Calculated properties

Calculations on LiMg₁₄InS₁₆ in I4/mmm with DFT-HSE06 yield a theoretical bandgap energy of 3.0 eV.
Calculations on the (211) surface of Co2VSi in Fm-3m with DFT-r2SCAN yield an E_surf of 2.6 J m⁻².
With the study of adsorption in HSE06 (starting from r2SCAN+rVV10's structures), we obtain for the (100) surface of half-Heusler YPdSb in F-43m (remark: at this coverage) a hybrid-DFT (HSE06) adsorption energy for *H of 0.36 eV.
Calculations on Zn2PtO4 in P4122 with DFT-r2SCAN yield a bulk modulus K of 179 GPa.
Calculations on the neutral selenium vacancy in ZnSc₂Se₄ in Pnma with r2SCAN+rVV10 yield a ΔM_tot per vacancy of 0.00 μ_B.
With r2SCAN+U, we obtain for Sr6Fe4O13 in Cmmm a magnetization M of 0.0 μ_B/atom.
With G₀W₀@r2SCAN (with r2SCAN's spin-orbit coupling added), we obtain for beta-NaFeO2-type cadmium germanium nitride a theoretical minimum direct band gap (G0W0+SOC) of 2.32 eV and a theoretical energy of the minimum direct gap above Eg in G₀W₀ with SO coupling of 0.04 eV.
With DFT-r2SCAN, we obtain for a neutral O vacancy in Ba2ZrO3 in Immm (O-rich) a ΔEf of 6.8 eV.
With r2SCAN+rVV10, we obtain for Nb₂CSe₂ in P3̄c1 a magnetization M of 0.0 μ_B/atom.
Calculations on CuAl₅O₈ in F4̄3m with DFT-r2SCAN yield a shear modulus μ of 93 GPa and a modulus of elasticity in tension of 244 GPa.
Calculations on the (001) face of Mg₃Rh₂Cu₂CdSb₄ in Pm with r2SCAN+rVV10 yield an E_surf of 1.2 J m⁻².
With DFT-r2SCAN, we obtain for the (112) face of TaGa₂ in I4/mmm (remark: perhaps lowered by a distortion) an E_surf of 0.8 J m⁻².
With DFT-r2SCAN, we obtain for Zr3O3N2 in C2/c an average volume per atom of 14 A^3/atom.
With DFT-r2SCAN, we obtain for Cu₃AsTe₄ in I4̄2m (slab: large) a H adsorption energy (r2SCAN) of -0.02 eV.
With DFT-r2SCAN, we obtain for Y₄Bi₃As in P4/nmm an enthalpy of formation of -1.3 eV per atom.
With DFT-r2SCAN, we obtain for the (0001) face of Hf₃C₂P₂ in P3̄m1 a work function φ of 5.0 eV.